compound  case  functional  remark  E_diss at 0 K [eV]
gas-phase dissociation Pd(hfac)⁺ → Pd + hfac⁺ (rearranged)  hfac: hexafluoroacetylacetonato  ωB97M-V//ωB97X-D3(BJ)  not checked against measurements  3.87
the gas-phase dissociation InMe(NMe2)2⁺ → In(NMe2)2 + CH3⁺  -  ωB97M-V//ωB97X-D3(BJ)  not checked against measurements  5.51
the gas-phase dissociation GaMe(iPr)⁻ → Ga(iPr) + CH3⁻  -  ωB97M-V//ωB97X-D3(BJ)  not checked against measurements  2.44
CO elimination from gaseous Pt(CO)3⁺ yielding Pt(CO)2⁺  -  ωB97M-V//ωB97X-D3(BJ)  not checked against measurements; far from the other functionals  1.22
gas-phase fragmentation of the FeI2(CO)4⁻ anion to FeI(CO)4⁻ and atomic iodine  -  ωB97M-V//ωB97X-D3(BJ)  not checked against measurements; far from the other functionals; the double hybrid and the other functionals disagree  1.70
gas-phase fragmentation of the CHF2O⁻ anion to COF2⁻ and atomic hydrogen  parent molecule: difluoromethoxy radical  ωB97M-V//ωB97X-D3(BJ)  not checked against measurements  3.88
breakup of free BF(OH)2⁺ into the OH⁺ fragment ion and its neutral partner BF(OH)  -  ωB97M-V//ωB97X-D3(BJ)  not checked against measurements  7.21
bond scission of FeI⁺ in vacuum leading to separated Fe⁺ and I  -  ωB97M-V//ωB97X-D3(BJ)  not checked against measurements; includes a large, rough spin-orbit shift; a ground state's spin is unsure  2.49
gas-phase C6H6 elimination from Mo(C6H6)(CO)3⁻ yielding Mo(CO)3⁻  -  ωB97M-V//ωB97X-D3(BJ)  not checked against measurements  1.81
cleavage of free FeBr2(CO)⁺ into FeBr(CO) and Br with the charge retained on the Br fragment  -  ωB97M-V//ωB97X-D3(BJ)  not checked against measurements  5.30
gas-phase dissociation Mg(NH2)(NEtMe)⁻ → Mg(NEtMe)⁻ + NH2  -  ωB97M-V//ωB97X-D3(BJ)  not checked against measurements  2.64
gas-phase dissociation ZnMe(nBu)⁺ → Zn(nBu)⁺ + CH3  -  ωB97M-V//ωB97X-D3(BJ)  not checked against measurements  1.58
gas-phase fragmentation of the SnHBr⁻ anion to H⁻ and neutral SnBr  -  ωB97M-V//ωB97X-D3(BJ)  not checked against measurements  3.21
gas-phase dissociation InMe(vinyl)⁻ → In(vinyl)⁻ + CH3  -  ωB97M-V//ωB97X-D3(BJ)  not checked against measurements  2.28
gas-phase dissociation BMeCl⁻ → BCl + CH3⁻  -  ωB97M-V//ωB97X-D3(BJ)  not checked against measurements  3.33
gas-phase fragmentation of the GeH(CF3)⁻ anion to H⁻ and neutral Ge(CF3)  -  ωB97M-V//ωB97X-D3(BJ)  not checked against measurements  3.82
the gas-phase dissociation ZnEt(NEtMe)⁺ → Zn(NEtMe) + C2H5⁺  -  ωB97M-V//ωB97X-D3(BJ)  not checked against measurements  3.82
gas-phase dissociation AlMe2I⁻ → AlMeI + CH3⁻  -  ωB97M-V//ωB97X-D3(BJ)  not checked against measurements  3.99
the gas-phase dissociation SiHClBrI⁺ → SiHBrI + Cl⁺  -  ωB97M-V//ωB97X-D3(BJ)  not checked against measurements  7.87
gas-phase Br-loss channel [CFBr]⁺ → [CF]⁺ + Br  -  ωB97M-V//ωB97X-D3(BJ)  not checked against measurements  1.90
the gas-phase dissociation RhOI2⁻ → RhOI⁻ + I  -  ωB97M-V//ωB97X-D3(BJ)  not checked against measurements; unsure, as CCSD(T) disagrees  2.25
gas-phase fragmentation of the InF3⁻ anion to InF2⁻ and atomic fluorine  -  ωB97M-V//ωB97X-D3(BJ)  not checked against measurements  3.66
gas-phase dissociation ZrCl2(NEt2)⁺ (rearranged) → ZrCl2⁺ + NEt2  -  ωB97M-V//ωB97X-D3(BJ)  not checked against measurements  4.79
gas-phase dissociation Co(EtCp)H⁻ → Co(EtCp)⁻ + H  -  ωB97M-V//ωB97X-D3(BJ)  not checked against measurements  3.42
the gas-phase dissociation SnBr3I⁺ → SnBr3⁺ + I  -  ωB97M-V//ωB97X-D3(BJ)  not checked against measurements  0.77
gas-phase CF3 elimination from In(CF3)3⁻ yielding In(CF3)2⁻  -  ωB97M-V//ωB97X-D3(BJ)  not checked against measurements  2.02
CN elimination from gaseous CHF2CN⁺ yielding CHF2⁺  parent molecule: difluoroacetonitrile  ωB97M-V//ωB97X-D3(BJ)  not checked against measurements  0.66
gas-phase dissociation Ni(vtms)(CO)2⁺ → Ni(CO)2 + SiMe3(vinyl)⁺  vtms: vinyltrimethylsilane  ωB97M-V//ωB97X-D3(BJ)  not checked against measurements; the double hybrid and the other functionals disagree  3.49
the gas-phase dissociation SiClBr⁻ → SiBr⁻ + Cl  -  ωB97M-V//ωB97X-D3(BJ)  not checked against measurements  4.47
cleavage of free BF(OH)2⁺ into B(OH)2 and F with the charge retained on the F fragment  -  ωB97M-V//ωB97X-D3(BJ)  not checked against measurements  12.54
gas-phase dissociation SiH2(NiPr2)⁺ → SiH2 + NiPr2⁺ (rearranged)  -  ωB97M-V//ωB97X-D3(BJ)  not checked against measurements  1.98
gas-phase dissociation [(AlH3)2]⁻ (rearranged) → AlH3⁻ + AlH3  -  ωB97M-V//ωB97X-D3(BJ)  not checked against measurements  1.47